First-principles data

| formula | case | theory | remark | initial-state O 1s binding-energy shift (relative to its element's mean in the defect-free film) [eV] | initial-state O 1s binding-energy shift (relative to the same atom without the defect) [eV] |
|---|---|---|---|---|---|
| low-density amorphous structure of InGaZnO4 at 5.53 grams per cubic centimetre | O atom (bonded to 2 Ga and 1 Zn; 2.49 Å from the defect) at an O vacancy (charge +2; the missing O was bonded to 2 Ga and 2 Zn; nearest metals Zn at 2.1 Å, Ga at 2.3 Å, Ga at 2.4 Å, Zn at 2.4 Å and Ga at 2.9 Å) | r²SCAN | not checked against measurements; a learned potential made the glass; without the cell's charged background, about 0.2 eV higher per unit of positive charge; with the core hole its sign may differ | 1.05 | 0.84 |